Computed values

According to r2SCAN+rVV10, a surface Si atom (bonded to 4 Ni and Si, and to Cl of the adsorbate; 0.1 Å above the adsorbate-free surface's top heavy atom) beside reacted BCl3 (split into BCl2 (on Ni and Si) and Cl (on Si)) on clean NiSi(010) slab (Miller indices referred to the Pnma cell with b shortest) (at a coverage of 0.89/nm²) (remark: the thin slab distorts; the surface is metastable, as it has a lower form; other products may be lower) has a minimum Si–Ni bond length of 2.29 angstrom, a largest bonded Si–Ni distance of 2.40 angstrom, a bond length d(Si-Si) of 2.52 angstrom and a Si–Cl bond length to the adsorbate of 2.10 angstrom.